First-principles data

formula & symmetry & case & theory & remark & result \\
\hline
interstitial H in amorphous In-Ga-Zn oxide (In:Ga:Zn = 5:1:3) & - & 168-atom sample no. 1 & HSE06 & a learned potential made the glass; the activation energy is too high, to judge by measurements & long-range diffusion barrier relative to the most stable site, q = +1 1.33 eV \\
ferroelectric LiNbO3 & R3c & S on O's site, with the pure elements as reservoirs & r2SCAN with HSE06 band edges & not checked against measurements & formation energy for EF in the middle of the band gap 4.06 eV; favoured charge state with the Fermi energy at the middle of the band gap 2 e \\
bare (110) face of molybdenum & - & reaction HfCl4 → HfCl4* (between the inhibitors) at a full inhibitor layer of trimethoxy(propyl)silane (bound by Si(nPr)(OMe)3 → SiC5H13O2* + CH2O* + ½ H2; 2.0 per nm²), 10 Pa gas pressure, 1.54 nm² cell & transition-state theory on rev-vdW-DF2//r2SCAN+rVV10 & not checked against measurements; from a constrained structure, not a true saddle; the inhibitors move aside, over an unknown barrier; the top may be a constrained point on the way into the layer; with estimated vibrations & log10 of the net rate per site in s⁻¹ at 150 °C, ignoring competing reactions -3.7; log10 of the net rate per site in s⁻¹ at 250 °C, ignoring competing reactions -3.1; log10 of the net rate per site in s⁻¹ at 350 °C, ignoring competing reactions -2.7 \\
polar orthorhombic (Pca21) ZrO2 & - & film orientation (111), biaxial strain ε = +2% & r²SCAN & not checked against measurements & cell length a 5.337 Å; b-axis lattice parameter 5.112 Å; lattice constant c 5.128 Å \\
surface reaction Al(N(CH3)2)F2(ads) → Al(N(CH3)2)F(ads) + F(ads) on aluminum-terminated Al3Ta(110) & - & - & harmonic transition-state theory on rev-vdW-DF2 & this method missed its lab check on barriers & log10 of the rate constant of the forward reaction in s⁻¹ at 200 °C 5.4; log10 of the rate constant of the forward reaction in s⁻¹ at 300 °C 6.9; log10 of the rate constant of the forward reaction in s⁻¹ at 400 °C 8.0; log10(k_rev/s⁻¹) at 300 °C, per site at unit coverages 13.1; base-10 logarithm of the reactive sticking coefficient at 300 °C 0.0 \\
amorphous HfO2 surface bearing 6.7 OH groups per nm² & - & reaction O-H* + Hf(NMe2)4 → O-Hf(NMe2)3* + HNMe2 (Hf(NMe2)4 = tetrakis(dimethylamido)hafnium) at a full inhibitor layer of 1,2,4-triazole (bound by triazole + OH* → C2H2N3* + H2O; 4.2 per nm²), 10 Pa gas pressure, 1.19 nm² cell & transition-state theory on optB88-vdW//r2SCAN+rVV10 & not checked against measurements; one patch of a glass that a learned potential made; with estimated vibrations & lg(k/s⁻¹) for the reaction starting from the adsorbed state, 250 °C -0.6 \\
aluminum & Fm-3m & phosphorus in an interstitial position & PBEsol + defect scattering theory & a host atom left its site as it relaxed & specific residual resistivity (dilute limit) 3.88 μΩ cm per at.% \\
polar orthorhombic (Pca21) ZrO2 with La on 6.25% of the cation sites and Nb on 6.25% of the cation sites & - & stress-free, one quasi-random Zr28La2Nb2O64 cell & HSE06 & not checked against measurements & cell length a 5.297 Å; b-axis lattice parameter 5.092 Å; lattice constant c 5.117 Å \\
copper & Fm-3m & freestanding 1.24 nm thick membrane with (111) surface orientation, made, 6 ML, T = 300 K, I ∥ [1-21] & PBEsol on rescaled r2SCAN geometries & not checked against measurements & ballistic conductance per width G/W at -0.2 eV relative to the Fermi level 17.6 G₀/nm; ballistic conductance per width G/W at -0.1 eV relative to the Fermi level 17.9 G₀/nm; ballistic conductance per width G/W at +0.1 eV relative to the Fermi level 18.4 G₀/nm; ballistic conductance per width G/W at +0.2 eV relative to the Fermi level 18.6 G₀/nm \\
Al8Mo3 & C2/m & native molybdenum interstitial, displacing one aluminum atom from its site, cell setting with β = 101° & r2SCAN + dilute-defect thermodynamics & not checked against measurements & low-temperature effective formation energy at exact stoichiometry 5.75 eV \\
titanium & P6_3/mmc & oxygen in an interstitial position, preferred site, O with 6 Ti nearest neighbors, H2O as O source and H2 as by-product & PBEsol on rescaled r2SCAN geometries & the same calculation in r2SCAN missed its lab check on heats of solution & energy of solution ΔE_sol (ZPE not included) -3.20 eV; energy of dissolution (r2SCAN ZPVE included) -3.41 eV \\
(001)-oriented polar orthorhombic Hf0.5Zr0.5O2 (space group Pca2_1) between short-circuited oxygen-terminated IrO2(100) electrodes & - & 8 cation planes thick, ordered alloy, rutile IrO2 strained to fit the film, abrupt single-domain model, polarization counted from cubic fluorite, polarized from bottom to top, with one O vacancy in the outermost layer at the bottom interface, one per 79 Å², neutral cell, planes counted from the interface that the polarization points away from & r2SCAN+rVV10 & not checked against measurements; the film became distorted at an interface & layer-resolved defect-induced band shift vs. EF (cation layer 1) -0.26 eV; layer-resolved defect-induced band shift vs. EF (cation layer 2) -0.47 eV; layer-resolved defect-induced band shift vs. EF (cation layer 3) -0.41 eV; layer-resolved defect-induced band shift vs. EF (cation layer 4) -0.28 eV; layer-resolved defect-induced band shift vs. EF (cation layer 5) -0.24 eV; layer-resolved defect-induced band shift vs. EF (cation layer 6) -0.19 eV \\
alpha-gallium oxide & R-3c & yttrium atom occupying a gallium lattice site & HSE06 & a further charge may be stable & lowest stable charge state 0.00 e \\
bare (010) surface of NiSi (space group Pnma, b < a and b < c) & - & surface Si atom (bonded to 4 Ni and Si, and to Si of the adsorbate; 0.1 Å above the adsorbate-free surface's top heavy atom) beside reacted SiMeCl3 (split into CH3Cl2Si (on Ni and Si) and Cl (on Si)), θ = 0.89 nm⁻² & r2SCAN on r2SCAN+rVV10 geometries & the thin slab distorts; the surface is metastable, as it has a lower form; other products may be lower & atoms-in-molecules (AIM) charge on Si in the ground state 0.40 e; final-state Bader charge of Si, including the core-hole charge -0.79 e \\
bare (0001) β-Si3N4 & - & surface Si atom (bonded to 3 N, and to S of the adsorbate; 0.3 Å below the adsorbate-free surface's top heavy atom) beside intact adsorbed H2S, θ = 0.67 nm⁻² & HSE06 ΔSCF on r2SCAN+rVV10 geometries & its lab check passed, but had no case like this; the surface is metastable, as it has a lower form; at best metastable, as a reacted form is lower & Si 2p3/2 binding energy (referenced to the vacuum level of the adsorbate-free surface, calibrated to one measured line) 107.07 eV; Si 2p3/2 core-level shift with respect to the substrate line 0.26 eV \\
InGaZnO4 (R3m) with Ti on 4% of the Ga sites (4.9×10²⁰ cm⁻³) & - & crystal with Ga and Zn in separate layers, periodic array of neutral dopants, at the undoped r2SCAN lattice, no spin-orbit coupling & TASK on r2SCAN geometries & not checked against measurements & free-electron-to-donor ratio n/ND 1 \\
m-phase ZrO2 (P21/c) containing strontium at 3.12% and tantalum at 6.25% of all cations & - & zero pressure, one Zr29Ta2SrO64 SQS & r2SCAN+rVV10 & not checked against measurements & average ion-clamped dielectric constant ε∞ 4.91 \\
iPrOH adsorbed on bare NiAl(110) & - & not dissociated, surface concentration 1.08E14 cm-2 & vdW-DF2 & the same calculation in r2SCAN+rVV10 missed its lab check & energy of adsorption, negative when adsorption is favorable -0.65 eV \\
a 4-atom Cu cluster on Ir(111) & - & unreacted with the surface & GGA-PBEsol & the same calculation in r2SCAN+rVV10 missed its lab check & energy of the heaped or upright form less the flat-lying form 0.82 eV \\
formation of [Si(H3SiO4)2(OH)2] and H2O from [Si(H3SiO4)(OH)3] and H4SiO4 in aqueous solution & - & ligand, in any protonation state: silicate & r2SCAN-D4/SMD//B3LYP-D4 with 12 explicit outer waters & not checked against measurements, and ωB97M-V/SMD's mean absolute error on binding constants is 1.8 log units; a structure keeps a stray imaginary mode & log_10 K (25 °C) 0.3 \\
amorphous InGaZnO_x (In/Ga/Zn molar ratio 2/2/1) & - & In atom (with a share of the trapped electrons; neighbours O at 2.11, 2.17 and 2.19 Å; nearest metal In at 2.91 Å; 3.69 Å from the defect) at interstitial H (charge -1; as a hydroxyl; nearest metals Zn at 2.5 Å, Ga at 2.5 Å, In at 2.8 Å, Zn at 2.8 Å and In at 3.0 Å) & HSE06 ΔSCF on r2SCAN geometries & not checked against measurements; a learned potential made the glass; metals trap two of the electrons, and in HSE06 such forms are almost never as stable as charge +1; without the cell's charged background, about 0.2 eV higher per unit of positive charge & ΔEB(In 3d) with respect to the pristine-film In average -0.19 eV \\
the aqueous cleavage of the Ge-Ge bond of GeH2(GeH3)-GeH3 (a cluster model of germanium) by HF with acetic acid & - & 3 further explicit waters, etchant at 1 mol/L, its parts already together, direct path with no adduct & PBE0-D3(BJ)/SMD//B3LYP-D4 & this method missed its lab check; the change with temperature is unreliable; ωB97M-V's barriers for Ge and SiGe are far above those from measured etch rates & log10 of the per-bond transition state theory rate in s⁻¹ at 80 °C with 1 M preformed etchant complex -12.3 \\
bare (110) face of tungsten & - & (cyclopentadienyl)tris(dimethylamido)hafnium adsorbed on a full inhibitor layer of hexafluoroacetylacetone (enol) (bound by Hhfac → C5HO2F6* + ½ H2; 2.0 per nm²), simulation cell cross-section 1.48 nm² & r2SCAN+rVV10 & - & shortest distance from the molecule's H to the surface's W 2.40 Å; height of the precursor Hf atom above the topmost heavy atom of the undisturbed layer 2.0 Å; q_Bader of the adsorbed molecule 0.25 e \\
gas-phase dissociative ionization e⁻ + TiCpCl3 → TiCl3⁺ + Cp + 2 e⁻ & - & - & r2SCAN-D4//ωB97X-D3(BJ) & not checked against measurements & thermodynamic energy threshold E_thr at 0 K 11.88 eV \\
reaction C2H4* → 2 CH2* on Mo/Si-terminated tetragonal MoSi2(110) & - & - & RPBE//rev-vdW-DF2 & - & activation energy (Ea) relative to the adsorbed reactant state 1.42 eV; transition-state level on the energy profile, with the gas-phase reactant as zero 1.06 eV \\
naldrettite (Pd2Sb) & - & r²SCAN geometry, a < c < b setting & HSE06 + Boltzmann transport with a constant mean free path & not checked against measurements & Δρ⊥/ρ0 (orbital, averaged over three axes, Bλ = 100 T·nm) 2.5 %; Δρ⊥/ρ0 (orbital, averaged over three axes, Bλ = 1000 T·nm) 93 %; orbital LMR at B × MFP = 100 T nm (mean of three axes) 1.0 %; orbital LMR at B × MFP = 1000 T nm (mean of three axes) 19 % \\
gaseous CF3OCF=CF2 & - & name: perfluoro(methyl vinyl ether) & ωB97X-D3(BJ) & - & energy of zero-point vibrations 1.074 eV \\
WSe2/MoSe2/WSe2 sandwich structure in the AbA/BcB/CaC configuration (bottom/middle/top) & - & stacking listed bottom to top, anions in uppercase, layers strained to a common in-plane lattice constant & optB86b-vdW & not checked against measurements & VBM energy with the top-side vacuum level set to zero -5.204 eV; conduction band minimum relative to the top vacuum level -4.093 eV \\
Ru self-interstitial diffusion along the Σ5(310)[001] symmetric tilt grain boundary of CsCl-type RuAl & - & - & GGA-PBEsol & not checked against measurements & ΔE_seg (reference: same defect in bulk RuAl, negative = segregation favored) -3.80 eV \\
organosilicate glass (SiCOH) with one methyl group to three Si (modelled as Si30C10O55H30) & - & reaction Si-CH3 + HF → Si-F + CH4 of one molecule with one Si-CH3 bond, at one 1.83 Å bond picked as typical, with the attacked Si bonded to 3 O and 1 C, and the leaving C to 3 H and 1 Si at angles of 110°, 111° and 112° to the bond, in the product & r2SCAN+rVV10 & the glass is a bond-switching model & QTAIM charge of the attacked Si center 3.28 e; atoms-in-molecules (AIM) net charge of the molecule's fluorine -0.84 e \\
a-InGaZnO4 & - & O atom (bonded to 1 Ga and 2 Zn; 2.55 Å from the defect) at interstitial H (charge -1; as H on metal; nearest metals In at 1.9 Å, Ga at 2.0 Å, Zn at 2.6 Å, Ga at 3.1 Å and Zn at 3.4 Å) & r²SCAN & such values missed their lab check; a learned potential made the glass; usually not the lowest form at this charge & electric quadrupole coupling constant C_Q of the O-17 nucleus 2.70 MHz; asymmetry ηQ of the quadrupole coupling tensor 0.68 \\
formation of the WBr2⁺/Br⁻ ion pair in electron collisions with free WBr3 molecules & - & - & ωB97M-V//ωB97X-D3(BJ) & not checked against measurements & thermodynamic energy threshold E_thr at 0 K 8.43 eV \\